According to PET-OMat-S (machine-learned potential), Ti3CrTe6 in R-3 has a heat of formation of -0.6 eV atom⁻¹.
According to r²SCAN, In2Ti2Al3Sb7 in R3m has a net spin moment of 0.2 μB per atom.
At the PBEsol+DMFT level, Li5MnPt6 in #71 (with the lattice vectors of Mg5MnPt6) shows a maximum PM-phase persistent d-shell moment of 4.039 μ_B and a largest unscreened (instantaneous) d-shell local moment of 4.137 μ_B.
According to HSE06, Hf3TiTa4Si4 in #38 (uniaxial strain ∥ [010]: -1%) has a calculated energy gap of 0.0 eV.
According to PBEsol, Hf2NbIn in #63 has a cell volume per atom of 20 A^3/atom.
According to HSE06, Ba2ZnBi2 in #72 (uniaxial strain ∥ [010]: -2.4%) has a calculated Eg^dir of 0.822 eV, an energy difference ΔE with respect to the unstrained lattice of 4.538 meV atom⁻¹ and a uniaxial stress (tension positive) of -1.608 GPa.
At the HSE06 level, Ca5PdCu4 in #123 (with the lattice vectors of Ca5PdAg4) shows a calculated energy gap of 0.0 eV.
At the rSCAN level, NbPt2Se6 in C2/m (remark: doubtful: it includes the strain energy of another functional's geometry) shows a heat of formation of -0.5 eV atom⁻¹.
According to r²SCAN, SiIn in #119 has a theoretical density of 5.592 g/cm³, a mean nearest-neighbour distance of 2.772 Å, a unit-cell edge length a of 5.340 Å, a c-axis lattice parameter of 2.977 Å and a ⟨d⟩ from the In site to its 6 NNs of 2.840 Å.
At the PBEsol level, PbSn2Mg2Te5 in #107 (+3% strain along the [110] axis, no transverse cell relaxation) shows a calculated Eg^dir of 0.565 eV.
At the HSE06 level, a two-dimensional (2D) nanosheet of Ge2SeTe (uniaxially strained by +3% along a shortest lattice vector) shows an electron band mass of 0.10 mₑ.
According to SOGGA, AgCuZnGeTe4 in #82 has a heat of formation of -0.1 eV atom⁻¹.
According to SevenNet-l3i5 (machine-learned potential), Sr2ZrTaO6 in #225 has an aggregate compressional wave velocity VP of 6.071 km s⁻¹, a transverse wave speed cT in a polycrystalline solid of 3.032 km s⁻¹ and a Debye temperature (elastic) of 419.0 K.
According to r²SCAN, FeCoMn4 in #11 (remark: doubtful) has a theoretical density of 7.030 g/cm³, a mean nearest-neighbour distance of 2.556 Å, a unit-cell edge length a of 4.565 Å, a b-axis length of 5.524 Å, a c-axis lattice parameter of 6.273 Å and a cell angle beta (conventional cell) of 92.66 °.
According to PBEsol, BaCa3S4 in #123 (with the lattice vectors of BaSr3S4) has a mean nearest-neighbour distance of 2.894 Å and a ⟨d⟩ from the Ca site to its 6 NNs of 3.017 Å.
At the r²SCAN level, Ta4Mo2C3 in #156 (with the lattice vectors of Ta4Cr2C3) shows a bulk elastic modulus of 365 GPa.
According to LDA, Mg2Co2Si in #127 (with the lattice vectors of Mg2Co2Ge) has a calculated energy gap of 0.0 eV.
At the r²SCAN level, Sc4RhCu2Al in #166 shows a heat of formation of -0.5 eV atom⁻¹.
According to v2-sregTM, Rb3RhO4 in #139 (-3% strain along the [100] axis, no transverse cell relaxation) has a net spin moment of 0.2 μB per atom.
At the LDA level, SnGe4Se5 in #12 (remark: doubtful: it includes the strain energy of another functional's geometry) shows a heat of formation of -0.3 eV atom⁻¹.
At the HSE06 level, Y3CoAl3Si2 in #189 shows a calculated energy gap of 0.0 eV.
At the HSE06 level, Li3MoO3H3 in #146 shows a cell volume per atom of 10 A^3/atom.
At the PBEsol level, Ta3B2 in P4/mbm shows a heat of formation of -0.7 eV atom⁻¹.
According to r2SCAN-L, BaCa3O4 in #65 has a cell volume per atom of 16 A^3/atom.